the reaction Ti(CH3)2Cp2(g) + Si2H6(g) → TiSi2(s) + 2 CpH(g) + C2H4(g) + 3 H2(g) by CCSD(T) with measured sublimation enthalpies and rev-vdW-DF2's formation energy of the solid → 298 K reaction enthalpy 0.49 eV
tetragonal Al3Os2 (No. 139), Al vacancy defect (VAl) by r2SCAN + transition-state theory with r2SCAN vibrations (remark: this method missed its lab check on diffusion in compounds; uses lower magnetic states in which it wasn't relaxed) → base-10 logarithm of the point-defect diffusivity (cm²/s) at 300 °C for migration within the basal plane -11.2
W(110) under 1.5% of biaxial tension by RPBE → WF 4.6 eV
dissociative electron attachment to gas-phase LaCl3(OH2) yielding LaCl2(OH2)⁻ + Cl by CCSD(T)//ωB97X-D3(BJ) (remark: not checked against measurements) → thermodynamic energy threshold E_thr at 0 K 4.32 eV
amorphous In-Ga-O with In:Ga = 3:1, O atom (bonded to 4 In; to 4 In and 1 Ga without the defect; 3.04 Å from the defect) at interstitial H (charge -1; as a hydroxyl; nearest metals Ga at 2.5 Å, Ga at 2.5 Å, In at 2.5 Å, In at 2.6 Å and In at 2.7 Å) by r²SCAN (remark: such values missed their lab check; a learned potential made the glass; metals trap two of the electrons, and in HSE06 such forms are almost never as stable as charge +1) → C_Q(¹⁷O) 4.04 MHz, asymmetry η_Q of the quadrupole coupling tensor 0.24
gas-phase reaction [BMe2(NEtMe)]2 → 2 BMe2(NEtMe) by r2SCAN-D4//PBE0-D3(BJ) (remark: not checked against measurements) → enthalpy change of dissociation at 298 K 25.3 kJ mol⁻¹
Be-doped zinc-blende ZnO (50% of cations replaced), stress-free, one quasi-random Zn24Be24O48 cell by r2SCAN+rVV10 (remark: not checked against measurements) → relative energy with respect to the wurtzite phase -14.9 meV per formula unit
cubic BaPt2 (No. 227), r2SCAN structure by r2SCAN with spin–orbit coupling → G/A (ballistic) across (001) 0.368 ×10¹⁵ S/m², G/A (ballistic) across (110) 0.369 ×10¹⁵ S/m², G/A (ballistic) across (111) 0.363 ×10¹⁵ S/m²
*CH2C(OH)CHCO → *CH2C(O)CHCO + *H over Rh(111) by RPBE//rev-vdW-DF2 → transition-state energy relative to the adsorbed reactant 0.68 eV, transition-state energy referenced to the vapor-phase reactant -0.64 eV
isolated Sr atom on defective free-standing ML 1H-MoS2 (one V_S, upper S sublayer), where it lands from above by r2SCAN+rVV10 → Bader charge on the Sr atom 1.51 e, Hirshfeld magnetic moment of Sr 0.12 μB, net spin magnetization 2 μB, nearest-neighbor Sr–Mo distance 3.31 angstrom
bare Ru(0001), surface Ru atom (bonded to 9 Ru, and to Ti of the adsorbate; level with the adsorbate-free surface's top heavy atom; one of 2 alike) beside the adsorbed product of the step TiCl2* → TiCl* + Cl* (earlier: TiCl4 dissociates at its bond to Cl, then the fragment gives Cl to the face), coverage 0.99 per nm² by r2SCAN on r2SCAN+rVV10 geometries (remark: the product may have lower forms) → Bader atomic charge q(Ru) in the electronic ground state -0.29 e, Q_Bader of Ru (final state, incl. core-hole charge) -0.54 e, range of initial-state Ru 3d5/2 core-level shifts among like atoms (max − min) 0.11 eV
amorphous In-Zn-O with In:Zn = 1:1, O atom (of those within 4 Å) whose 1s level changes most at an O vacancy (charge 0) by HSE06 ΔSCF on r2SCAN geometries (remark: not checked against measurements; a learned potential made the glass; some sites may ionize in a larger cell; some sites aren't minima in HSE06; some sites include a lasting rearrangement of the glass) → O 1s XPS binding-energy shift from the element's mean in the defect-free film (15-site average) -0.03 eV, E_b(O 1s, lowest of 15 sites) − E_b(O 1s, defect-free film mean) -0.54 eV, ΔBE(O 1s) relative to the O mean in the defect-free film (max of 15 sites) 0.70 eV, O 1s ΔBE spread (1σ over 15 sites) 0.34 eV, ΔE_B(O 1s) averaged over the 5 sites with a first coordination shell of 2 In and 2 Zn, measured from the mean O value in the film without defects -0.01 eV, ΔE_B(O 1s) averaged over the 5 sites with a first coordination shell of 1 In and 3 Zn, measured from the mean O value in the film without defects 0.16 eV
CO adsorbed on bare Mo(110), coverage 0.89 per nm², intact by r2SCAN+rVV10 → deformation energy of the surface 0.18 eV, adsorbate deformation energy 0.88 eV, interaction energy between the deformed adsorbate and the deformed surface -3.25 eV, dispersion component of the adsorption energy from the nonlocal correlation functional -0.19 eV, adsorption-induced change in zero-point energy 0.05 eV, highest-frequency harmonic mode of the adsorbate 1379 1/cm
SiOCH, modeled as methylated amorphous SiO2 with 2.8 Si-CH3 and 1.4 OH per nm², reaction O-H* + Hf(NMe2)4 → O-Hf(NMe2)3* + HNMe2 (Hf(NMe2)4 = tetrakis(dimethylamido)hafnium) at a full inhibitor layer of bis(dimethylamino)dimethylsilane (bound by SiMe2(NMe2)2 + H* → SiC4H12N* + C2H7N; 0.7 per nm²), 1.45 nm² cell by ωB97M-V//r2SCAN+rVV10 (remark: not checked against measurements; one patch of a glass that a learned potential made; the slab may have a lower form) → adsorbed-product state energy with respect to the isolated reactants -1.83 eV, overall reaction energy, separated reactants to separated products -0.96 eV
the gas-phase reaction Ga(NEtMe)3 + H2O → Ga(NEtMe)2(OH) + HNEtMe by PBE0-D3(BJ) (remark: not checked against measurements) → enthalpy change of the reaction at 298 K -26.9 kJ mol⁻¹, reaction entropy at 298 K and 1 bar 43 J/(mol K)
beta-gallia (No. 12), vacancy–Ge complex (VGa–GeGa), in its lowest form at each charge by DD-r2SCAN (remark: the supercell may bias an open shell's anisotropy; not checked against measurements) → dE_f/dε for biaxial strain in the (001) plane, tension positive, q = 0 252 meV/%, strain derivative of the defect formation energy under uniaxial tension along [100], charge state 0 7 meV/%
tungsten on the gallium site near the interface of a-HfO2 on a-InGa3Zn2O8, 1.5 Å into the amorphous InGa3Zn2O8 from interface 1 by TASK (remark: one site in one model; the glass itself may hold the carrier; includes a wider rearrangement of the stack; the same calculation in HSE06 missed its lab check) → E_t − E_v (+3/+2), a-InGa3Zn2O8 2.54 eV
single gas-phase pair of neutral F and Re atoms, lowest electronic state found, relative to the separate atoms by scalar-relativistic CCSD(T) (remark: not checked against measurements) → E_int at R = 0.2 Å 10501.0 eV, E_int at R = 0.3 Å 4164.3 eV, E_int at R = 0.35 Å 2764.0 eV, E_int at R = 0.4 Å 1904.1 eV, E_int at R = 0.45 Å 1353.9 eV, E_int at R = 0.5 Å 982.7 eV
Si-terminated bare CoSi2(111) surface (outermost trilayer Si-Co-Si), O atom (bonded to C and Si, and to Si of the surface) of intact adsorbed SiMe3(OMe), coverage 0.91 per nm² by r2SCAN on r2SCAN+rVV10 geometries → Bader atomic charge q(O) in the electronic ground state -1.44 e, Q_Bader of O (final state, incl. core-hole charge) -0.88 e, increase in the adsorbate's Bader electron population with the core hole (an overestimate of the charge transfer) 0.33
electron-induced loss of a singly charged oxygen cation from gas-phase MnO2 leaving neutral MnO and 2 free electrons by r2SCAN-D4//ωB97X-D3(BJ) (remark: not checked against measurements) → thermodynamic energy threshold E_thr at 0 K 18.36 eV
amorphous In-Ga-Zn oxide (In:Ga:Zn = 4:2:3), O atom (of a hydroxyl; neighbours Zn at 2.10 Å (which has 4 O), In at 2.16 Å (6 O), In at 2.25 Å (6 O); H at 0.989 Å; 0.99 Å from the defect) at interstitial H (charge +1; as a hydroxyl; nearest metals Zn at 2.4 Å, Zn at 2.5 Å, Ga at 2.6 Å, In at 2.7 Å and In at 2.8 Å) by r²SCAN (remark: not checked against measurements; a learned potential made the glass; without the cell's charged background, about 0.2 eV higher per unit of positive charge; with the core hole its sign may differ) → O 1s XPS binding energy shift (initial-state approximation) referenced to the mean of all O sites in the defect-free film 0.65 eV, initial-state contribution to the O 1s binding energy shift, referenced to the same atom with no defect present 0.98 eV
amorphous Al2O3 with 7.2 OH per nm², reaction [C2H3O2]* + Mo(MeCp)(CO)2(NO) → [C2H3O2]Mo(MeCp)(CO)(NO)* + CO (Mo(MeCp)(CO)2(NO) = dicarbonyl(methylcyclopentadienyl)(nitrosyl)molybdenum) at a full inhibitor layer of acetic acid (bound by AcOH + OH* → C2H3O2* + H2O; 5.4 per nm²), less one molecule per cell,, 1.11 nm² cell by r2SCAN+rVV10 (remark: not checked against measurements; one patch of a glass that a learned potential made; the reference layer relaxed to a lower form; the slab has a lower form) → adsorbed-product state energy with respect to the isolated reactants 0.41 eV, overall reaction energy, separated reactants to separated products 0.67 eV
low-density a-InGaZnO4 model with ρ = 5.53 g·cm⁻³, In atom (neighbours O at 2.10, 2.11 and 2.13 Å; nearest metal Zn at 3.08 Å; 2.24 Å from the defect) with the most spin in its sphere at an O vacancy holding one H (charge 0; as H on metal; the missing O was bonded to 1 In, 1 Ga and 2 Zn; nearest metals Ga at 1.9 Å, Zn at 2.0 Å, In at 2.2 Å, Zn at 2.7 Å and Ga at 3.5 Å) by LAK on r2SCAN geometries (remark: not checked against measurements; a learned potential made the glass; it may ionize in a larger cell; the isotropic part lacks core polarization; this form is never the stable one in HSE06) → a_iso(¹¹⁵In) 6935 MHz, smallest-magnitude principal value of the ¹¹⁵In hyperfine tensor 6843 MHz, principal ¹¹⁵In hyperfine coupling constant of intermediate magnitude 6846 MHz, ¹¹⁵In HFCC (largest-magnitude principal component) 7116 MHz
gas-phase dissociative ionization e⁻ + InMe(OtBu) → InMe⁺ + OtBu + 2 e⁻ by PBE0-D3(BJ)//ωB97X-D3(BJ) (remark: not checked against measurements) → thermodynamic energy threshold E_thr at 0 K 9.19 eV
gas-phase dissociation AlH(NMe3) → Al(NMe3) + H by ωB97M-V//ωB97X-D3(BJ) (remark: not checked against measurements) → BDE(0 K) 3.22 eV
near-interface N vacancy in Si3N4/Si(001), 2.4 Å into the amorphous Si3N4 from interface 1, at a site bonded to 3 Si by HSE (remark: one site in one model; one charge is only metastable; includes a wider rearrangement of the stack; not converged with the cell's size; this method missed its lab check; includes rebonding) → mass-weighted displacement ΔQ between charge states +1 and 0 22.5 amu^½ Å
pristine RuAl (110) facet, surface Ru atom (bonded to H, 6 Al and 4 Ru, and to 2 Si of the adsorbate; 0.2 Å above the adsorbate-free surface's top heavy atom) beside reacted trisilylamine (split into H4NSi3 (on Al and Ru) and 5 × H (on Ru)), coverage 1.00 per nm² by r2SCAN on r2SCAN+rVV10 geometries (remark: other products may be lower) → Bader atomic charge q(Ru) in the electronic ground state -1.56 e, Q_Bader of Ru (final state, incl. core-hole charge) -1.48 e
individual Ir atom on an uncovered AlN(10-10) substrate by transition-state theory on PBEsol with r2SCAN+rVV10's prefactor (remark: the same calculation in r2SCAN+rVV10 missed its lab check on barriers; assumes that the spin changes freely along the path) → site-to-site jump frequency per path along the easiest direction at 25 °C 950 s⁻¹, site-to-site jump frequency per path along the easiest direction at 100 °C 75000 s⁻¹, site-to-site jump frequency per path along the easiest direction at 250 °C 1.1e+07 s⁻¹, site-to-site jump frequency per path along the easiest direction at 400 °C 1.7e+08 s⁻¹
single gas-phase pair of neutral Ti and Rb atoms, lowest electronic state found, relative to the separate atoms by scalar-relativistic ωB97M-V (remark: not checked against measurements) → E_int at R = 1.2 Å 60.27 eV, E_int at R = 1.3 Å 41.26 eV, E_int at R = 1.4 Å 28.35 eV, E_int at R = 1.5 Å 19.53 eV, E_int at R = 1.6 Å 13.46 eV, E_int at R = 1.8 Å 6.382 eV
single magnesium solute atom on a substitutional site 2.2 Å below the (110) surface of niobium by BEEF-vdW on rescaled rev-vdW-DF2 geometries (remark: the same calculation in rev-vdW-DF2 missed its lab check on pure metals) → substitutional formation energy E_form (Mg supplied by solid magnesium, Nb removed to solid niobium) 1.08 eV, impurity segregation energy, E(this site) − E(same site type 4.6 Å deep) 0.28 eV
cubic Cu (copper) (No. 225), in compression along [111], other stresses relaxed by GGA-PBEsol (remark: not checked against measurements; in r2SCAN an instability sets in before the peak) → first-peak true compressive stress of the perfect crystal 31.0 GPa, nominal compressive strain at the stress maximum 16 %
wz-AlN:Ca,Ta with 4.17% Ca and 2.08% Ta as percentages of all cation sites, stress-free, one quasi-random Al45Ca2TaN48 cell, single domain by HSE (remark: the same calculation in r2SCAN+rVV10 missed its lab check) → piezo coefficient d33 6.7 pm/V, piezo coefficient d31 -2.7 pm/V, piezo coefficient d15 -2.9 pm/V, d33,f with in-plane substrate clamping, along c 4.83 pm/V